LaAu2ZnCd (F222) was studied in DFT-HSE06, where its DOS within ~0.4 eV of EF equals 0.437 states/eV per atom, its highest Gamma-point phonon wavenumber of the calculated cell equals 160.9 cm⁻¹ and its mixing enthalpy with respect to I4/mmm LaAu2Zn2 and I4/mmm LaAu2Cd2 equals 16.29 meV per atom.

Al5B3Zr4 (P-6m2) was studied in DFT-r2SCAN, where its DOS within ~0.4 eV of EF equals 0.155 states/eV per atom and its highest Gamma-point phonon wavenumber of the calculated cell equals 616.1 cm⁻¹.

GeSe2 (Pbcn) was studied in DFT-PBEsol, where its DOS within ~0.4 eV of EF equals 0.166 states/eV per atom and its highest Gamma-point phonon wavenumber of the calculated cell equals 234.0 cm⁻¹.

AgPd (Pmma) was studied in vdW-DF3-opt1, where its DOS within ~0.4 eV of EF equals 0.633 states/eV per atom.

Within DFT (LDA), Co2Fe8GeSn (I4/mmm) is found to have a DOS within ~0.4 eV of EF of 1.062 states/eV per atom, a spin polarisation in the vicinity of the Fermi level of -32.91 % and a maximum local spin moment of 2.605 μB.

In experiments on Fe3Ga (Fm-3m), the ordered moment is 1.5 μB (for Fe, 298 K, site A). L12 Fe3Ga was studied in DFT (LDA), where its DOS within ~0.4 eV of EF equals 0.819 states/eV per atom, its spin polarisation in the vicinity of the Fermi level equals -18.70 % and its maximum local spin moment equals 2.269 μB.

HfMg2Zn2Zr7 (I4mm) (ε_[001] = +1%, uniaxial) was studied in DFT-PBEsol, where its DOS within ~0.4 eV of EF equals 0.940 states/eV per atom, its energy relative to the unstrained structure equals 0.190 meV per atom and its longitudinal stress in uniaxial tension (+) or compression (−) equals 0.272 GPa.

Within AM05, AlGeNi2 (P4/mmm) is found to have a DOS within ~0.4 eV of EF of 0.367 states/eV per atom.

Within DFT-r2SCAN, Co2LaLuSi2 (Imma) (uniaxial strain ∥ [100]: +2.4%, transverse dimensions constant) is found to have a DOS within ~0.4 eV of EF of 0.533 states/eV per atom, an energy relative to the unstrained structure of 7.474 meV per atom and a longitudinal stress in uniaxial tension (+) or compression (−) of 4.934 GPa.

Within HISS, AgAu2Ni (Cm) (remark: doubtful: a missing or small moment may come from starting with too little spin, or none) is found to have a DOS within ~0.4 eV of EF of 0.316 states/eV per atom.

GaIn3Pd6Ti2 (Cmmm) was studied in r²SCAN+SOC, where its DOS within ~0.4 eV of EF equals 0.460 states/eV per atom.

Within DFT-PBEsol, AgAuCaIn (F-43m) is found to have a DOS within ~0.4 eV of EF of 0.389 states/eV per atom, a highest Gamma-point phonon wavenumber of the calculated cell of 205.5 cm⁻¹ and a mixing enthalpy with respect to Fm-3m CaAg2In and Fm-3m CaAu2In of -9.004 meV per atom.